First-principles data

1. aqueous Si(GeH3)(OH)2-GeH3 + F⁻ reaction (Si–Ge cleavage, SiGe cluster model), A-type (associative) path, +1 explicit H2O, 1 M etchant: LC-ωPBE-D3(BJ)/SMD//B3LYP-D4 (remark: this method missed its lab check; with so few waters the separated reactants lie too high, so the etchant seems too reactive) Gibbs energy of the reactant complex relative to the separated reactants (25 °C) -9.1 kJ/mol, Gibbs energy of the first transition state relative to the separated reactants (Si-F forms, 25 °C) 14.9 kJ/mol, Gibbs energy of the first intermediate relative to the separated reactants (adduct, 25 °C) -5.3 kJ/mol, Gibbs energy of the second transition state relative to the separated reactants (Si-Ge breaks, 25 °C) 6.4 kJ/mol, Gibbs energy of the second intermediate relative to the separated reactants (with the bond broken and a new group on the center, 25 °C) -8.7 kJ/mol, Gibbs energy of the third transition state relative to the separated reactants (H transfer, 25 °C) 0.9 kJ/mol
2. Si–Si bond cleavage in the silicon cluster model Si(SiH3)3-SiH3 by HF2⁻ in the presence of NH4⁺ in aqueous solution, reactants plus 3 explicit H2O, preformed etchant complex conc. 1 M, direct non-adduct route: PBE0-D3(BJ)/SMD//B3LYP-D4 (remark: this method missed its lab check) Gibbs energy of the reactant complex relative to the separated reactants (25 °C) 31.2 kJ/mol, Gibbs energy of the transition state relative to the separated reactants (Si-F forms, Si-Si breaks and H transfer, 25 °C) 145.7 kJ/mol, Gibbs energy of the product complex relative to the separated reactants (25 °C) 6.5 kJ/mol